DFT results

## SnPtSe4, free-standing 2D crystal
DFT-PBEsol results
computed band gap: 0.79 eV